Simulation summary

[r²SCAN+rVV10] Al₀.₄Hf₀.₃₈Si₀.₂₂O₁.₈ glass (remark: a learned potential made the glass): mass density ρm = 5.615 g cm⁻³, Young's modulus E = 124 GPa, mean cation coordination number = 5.05, mean bond length = 1.917 Å, formation energy = -3.34 eV atom⁻¹
[r²SCAN with HSE06's shift] amorphous Si68Al23B9 oxide (remark: a learned potential made the glass): calculated Tauc gap energy ET = 6.99 eV, n at 633 nm = 1.500
[r²SCAN with HSE06's shift] W₀.₁₆Nb₀.₁₂Te₀.₇₂O₂.₂₂ glass (remark: a learned potential made the glass): calculated Tauc gap energy ET = 3.53 eV, n at 633 nm = 2.197
[HSE06 hybrid DFT] Al₀.₅₅Si₀.₃₆La₀.₀₉O₁.₆₈ glass (remark: a learned potential made the glass): calculated electronic band gap taking tail states into account = 5.56 eV
[r²SCAN with HSE06's shift] silicon boron oxynitride glass (Si₀.₆₈B₀.₃₂O₀.₅₈₃N₀.₈₃₈) (remark: a learned potential made the glass): calculated Tauc gap energy ET = 4.69 eV, n at 633 nm = 1.782
[r²SCAN with HSE06's shift] As₀.₄Te₀.₃₄Se₀.₂₆ glass (remark: a learned potential made the glass; this method failed a lab check: Tauc gap, between like materials): calculated Tauc gap energy ET = 0.929 eV
[r²SCAN+rVV10] hafnium lanthanum magnesium oxynitride glass (Hf₀.₆₅La₀.₁₉Mg₀.₁₆O₁.₀₈₂N₀.₄₄₂) (remark: a learned potential made the glass): mass density ρm = 8.274 g cm⁻³, Young's modulus E = 136 GPa, mean cation coordination number = 5.88, mean bond length = 2.199 Å, formation energy = -3.02 eV atom⁻¹
[r2SCAN meta-GGA] Hf₀.₄₅Al₀.₂₉Zr₀.₂₆O₁.₈₆ glass (remark: a learned potential made the glass): static k value = 18.5
[r²SCAN+rVV10] hafnium silicon oxynitride glass (Hf₀.₆₂Si₀.₃₈O₁.₄₅₅N₀.₃₆₄) (remark: a learned potential made the glass): mass density ρm = 7.033 g cm⁻³, Young's modulus E = 129 GPa, mean cation coordination number = 5.32, mean bond length = 1.992 Å, formation energy = -2.97 eV atom⁻¹
[r²SCAN+rVV10] La₀.₄₇Si₀.₃₂Hf₀.₂₁O₁.₇₇ glass (remark: a learned potential made the glass): mass density ρm = 5.853 g cm⁻³, Young's modulus E = 92.8 GPa, mean cation coordination number = 6.00, mean bond length = 2.243 Å, formation energy = -3.56 eV atom⁻¹
[r2SCAN meta-GGA] Hf₀.₈Ta₀.₂Ox glass (remark: a learned potential made the glass): static k value = 18.9
[r²SCAN with HSE06's shift] Ge₀.₅Te₀.₃₆Se₀.₁₄ glass (remark: a learned potential made the glass; this method failed a lab check: Tauc gap, between like materials): calculated Tauc gap energy ET = 0.415 eV
[r²SCAN+rVV10] As₀.₃₅Sb₀.₂₅S₀.₂₄Te₀.₁₆ glass (remark: a learned potential made the glass): mass density ρm = 4.846 g cm⁻³, Young's modulus E = 21.7 GPa, mean coordination = 2.65, mean bond length = 2.579 Å, formation energy = -0.00863 eV atom⁻¹
[r²SCAN with HSE06's shift] S₀.₇₇Ge₀.₂₃ glass (remark: a learned potential made the glass; this method failed a lab check: Tauc gap, between like materials): calculated Tauc gap energy ET = 2.54 eV
[r²SCAN with HSE06's shift] amorphous Hf69Sr31 oxide (remark: a learned potential made the glass): calculated Tauc gap energy ET = 5.47 eV, n at 633 nm = 1.950
[r2SCAN meta-GGA] non-crystalline Co₀.₆P₀.₂Zr₀.₁₅Si₀.₀₅ (remark: a learned potential made the glass): mass density ρm = 7.507 g cm⁻³, mean coordination = 11.7, mean bond length = 2.594 Å, formation energy = -0.394 eV atom⁻¹